When YRh4Si6 [I-42m] is calculated with DFT-PBEsol, the formation energy is -0.76 eV per atom. We ran DFT-PBEsol on Sn7STe6 [C2/m] and found that its formation energy is -0.30 eV per atom. We ran MACE-MPA-0+D3(BJ) (machine-learned potential) on SrAl2SnO6 [P-3m1] and found that its formation energy is -2.60 eV per atom. We ran TM on VMo5Si2 [P-4m2] and found that its formation energy is -0.46 eV per atom.